Computed values

formula; space group; case; method; remark; result
reaction of Si(CH₃)(OH)₃ with H₂O to form Si(OH)₄ and CH₄ in the gas phase; -; -; transition-state theory with Eckart tunneling on r2SCAN-D4//ωB97X-D3(BJ); the same calculation in ωB97M-V missed its lab check on rates; "log10 of the rate constant in cm³ molecule⁻¹ s⁻¹ (100 °C, high-pressure limit) -34.4; log10 of the rate constant in cm³ molecule⁻¹ s⁻¹ (200 °C, high-pressure limit) -30.4; log10 of the rate constant in cm³ molecule⁻¹ s⁻¹ (300 °C, high-pressure limit) -27.7; log10 of the rate constant in cm³ molecule⁻¹ s⁻¹ (400 °C, high-pressure limit) -25.8"
GaSb; F-43m; under a constant hydrostatic pressure of 4 GPa, in shear on (111) along [11-2], other stresses relaxed, stress and strain counted from the hydrostatic state; r²SCAN; -; distance between the Ga-Sb neighbours that the load stretches most (at 31.5% shear strain) 2.651 Å
wurtzite aluminum nitride; -; gold at the aluminum position (Au_{Al}), charge -1, spin 1/2, about C3v symmetry, nucleus: Al with 4 N at 1.84 to 1.91 Å, 3.09 Å from the atom with the most spin, mean of 3 alike; DD-PBE0 on HSE06 geometries; the isotropic part lacks core polarization; "isotropic ²⁷Al hyperfine coupling a 2.57 MHz; axial ²⁷Al hyperfine coupling b (A∥ = a + 2b) 0.79 MHz"
hydroxylated m-HfO₂(1̄11) with 2.3 terminal and 2.3 bridging OH groups per nm²; -; band of the antisymmetric C-H stretch of CH3 bonded to C (3 modes per cell) at the reacting site after the step O-H* + GaEt3 → O-GaEt2* + C2H6, 1.3 nm² cell; rev-vdW-DF2; the product may have lower forms; mean length of the stretching bonds 1.103 Å